DFT results

Within LC-ωPBE-D3(BJ)/SMD//B3LYP-D4 with no outer waters, the aqueous conversion of [VO(C2HO4)(OH)(H2O)2]⁺ (distorted octahedral, singlet, ligand bound by 2 carboxyl O, protonated at carboxyl O) to [VO2(C2H2O4)(H2O)3]⁺ (octahedral, singlet, ligand bound by 1 carboxyl O, protonated at carboxyl O ×2) (balanced by liquid water; ligand, in any protonation state: oxalate) (remark: not checked against measurements) is found to have a standard Gibbs energy change at 25 °C of 4.8 kJ/mol.

Within r2SCAN, an Os dopant on a Hf site in monoclinic HfO2 (#14) (net magnetization 2 μB (q = +2), 3 μB (q = +1)) (remark: a lower electronic state was found; such values missed their lab check) is found to have a relaxation energy (charge +2, from the geometry of charge +1) of 1.17 eV, a Huang Rhys factor (charge +2, from the geometry of charge +1) of 33, an effective phonon energy (charge +2, along the +2/+1 configuration coordinate) of 30 meV, a relaxation energy (charge +1, from the geometry of charge +2) of 1.51 eV, a Huang Rhys factor (charge +1, from the geometry of charge +2) of 60 and an effective phonon energy (charge +1, along the +2/+1 configuration coordinate) of 22 meV.

the bond scission of adsorbed Ni(PF3)2 that gives Ni(PF3)* and PF3* on the Si-terminated (111) surface of NiSi2 was studied in RPBE//rev-vdW-DF2 (remark: this method puts whole depositions too far uphill), where its reaction energy (each species adsorbed separately) equals -0.13 eV.

interstitial vanadium inside the layer in free-standing monolayer 2H-MoS2 was studied in HSE06 (remark: the same atoms are lower as another defect; such values missed their lab check), where its transition level above valence band (+1/0) equals 0.73 eV, its transition level below conduction band (+1/0) equals 1.49 eV, its transition level relative to the vacuum level (+1/0) equals -5.65 eV, its transition level above valence band (0/-1) equals 1.39 eV, its transition level below conduction band (0/-1) equals 0.83 eV and its transition level relative to the vacuum level (0/-1) equals -4.99 eV.